formula & case & method & remark & reaction energy for chemisorption from the gas, with reaction at the surface (negative = exothermic) [eV] \\
\hline
GeCl$_{4}$ on Si(100)-(2×1) bearing an OH–H pair on every dimer in the same-side (non-alternating) arrangement along the row & coverage 0.85 per nm², reacted: split into GeCl3 (on Si) and Cl (on Si), 1 Ge-Cl bond opened & ωB97M-V//r2SCAN+rVV10 & not checked against measurements; the clean slab may have lower forms; other products may be lower & -1.50 \\
2,2,6,6-tetramethyl-3,5-heptanedione (enol) adsorbed on amorphous SiO2 with 4.1 Si-CH3 per nm² & coverage 0.34 per nm², reacted: C12H23O2 (with CH3 from the surface, on Si) & HSE06-D3//r2SCAN+rVV10 & not checked against measurements; one small patch, and a learned potential made the glass; other products may be lower & -1.31 \\